Formula & Case & Functional & Remark & Result \\
\hline
clean (10-10)-oriented InN surface & neutral O atom on N's site, lateral cell area of 1.61 nm² & r²SCAN+rVV10 & - & mean length of the O atom's bonds to the host (in the top atomic layer) 2.11 Å; mean length of the O atom's bonds to the host (in the second atomic layer) 2.21 Å; mean length of the O atom's bonds to the host (in the third atomic layer) 2.24 Å; mean length of the O atom's bonds to the host (in the fourth atomic layer) 2.22 Å; mean length of the O atom's bonds to the host (in the sixth atomic layer) 2.23 Å \\
clean GaN(10-10), strained by −3.0% in its plane & neutral O atom on N's site, 1.24 nm² cell & r²SCAN+rVV10 & the dopant has lost some of that site's bonds; the reference has a trapped carrier, so it depends on that one's depth & mean length of the O atom's bonds to the host (in the third atomic layer) 1.92 Å \\